Calculated properties

crystal & case & functional & remark & result \\
\hline
a-InGaZnO4 obtained at a quenching rate of 270 K ps⁻¹ & O atom (neighbours Zn at 1.93 Å (which has 4 O), Zn at 2.09 Å (4 O), In at 2.18 Å (4 O), In at 2.23 Å (6 O); 3.15 Å from the defect) at an O vacancy (charge 0; the missing O was bonded to 2 In and 1 Ga; nearest metals In at 1.7 Å, In at 1.8 Å, Ga at 2.4 Å, Ga at 3.5 Å and In at 3.7 Å) & r²SCAN with half a core hole & such values missed their lab check; a learned potential made the glass; includes a lasting rearrangement of the glass & shift of the onset of the O K-edge absorption (relative to the same atom without the defect) -0.32 eV; shift of the centroid of the O K-edge absorption (relative to the same atom without the defect) 0.20 eV \\
amorphous In-Ga oxide (In:Ga = 1:2) & O atom (of a hydroxyl; neighbours Ga at 1.92 Å (which has 5 O), In at 2.10 Å (5 O); H at 0.971 Å; 0.97 Å from the defect) at interstitial H (charge +1; as a hydroxyl; nearest metals Ga at 2.4 Å, In at 2.6 Å, Ga at 3.1 Å, Ga at 3.2 Å and In at 3.2 Å) & r²SCAN with half a core hole & such values missed their lab check; a learned potential made the glass; includes a lasting rearrangement of the glass & shift of the onset of the O K-edge absorption (relative to the same atom without the defect) 2.75 eV; shift of the centroid of the O K-edge absorption (relative to the same atom without the defect) 1.68 eV \\
amorphous In-Ga-Zn oxide (In:Ga:Zn = 1:4:1) & O atom (neighbours Ga at 1.85 Å (which has 4 O), Ga at 1.88 Å (4 O), Ga at 1.89 Å (5 O); 3.83 Å from the defect) at an O vacancy (charge +2; the missing O was bonded to 1 In and 2 Ga; nearest metals Ga at 2.1 Å, In at 2.1 Å, Ga at 2.6 Å, Ga at 3.0 Å and In at 3.5 Å) & r²SCAN with a full core hole & such values missed their lab check; a learned potential made the glass & shift of the onset of the O K-edge absorption (relative to the same atom without the defect) 0.36 eV; shift of the centroid of the O K-edge absorption (relative to the same atom without the defect) -0.27 eV \\
a-In-Ga-O (cation ratio In:Ga = 2:1) & O atom (neighbours Ga at 2.07 Å (which has 6 O), In at 2.11 Å (6 O), In at 2.14 Å (6 O), In at 2.42 Å (7 O); 3.67 Å from the defect) at an O vacancy (charge +2; the missing O was bonded to 2 In and 2 Ga; nearest metals In at 1.8 Å, Ga at 2.1 Å, In at 2.2 Å, Ga at 2.6 Å and Ga at 3.4 Å) & r²SCAN with a full core hole & such values missed their lab check; a learned potential made the glass; includes a lasting rearrangement of the glass & shift of the onset of the O K-edge absorption (relative to the same atom without the defect) 0.30 eV; shift of the centroid of the O K-edge absorption (relative to the same atom without the defect) -0.13 eV \\
amorphous In-Ga-Zn oxide (In:Ga:Zn = 1:2:1) & hydroxyl's O at interstitial H (charge +1) & r²SCAN with half a core hole & such values missed their lab check; a learned potential made the glass; some sites include a lasting rearrangement of the glass & shift of the onset of the O K-edge absorption (relative to the same atom without the defect, mean over the 3 sites where it's bonded to 2 In and 1 Zn) 2.14 eV; shift of the onset of the O K-edge absorption (relative to the same atom without the defect, mean over the 5 sites where it's bonded to 1 In and 1 Ga) 2.02 eV; shift of the onset of the O K-edge absorption (relative to the same atom without the defect, mean over the 3 sites where it's bonded to 1 In, 1 Ga and 1 Zn) 1.99 eV; shift of the centroid of the O K-edge absorption (relative to the same atom without the defect, mean over 32 sites) 1.32 eV; shift of the centroid of the O K-edge absorption (relative to the same atom without the defect, lowest of 32 sites) 0.86 eV; shift of the centroid of the O K-edge absorption (relative to the same atom without the defect, highest of 32 sites) 2.13 eV \\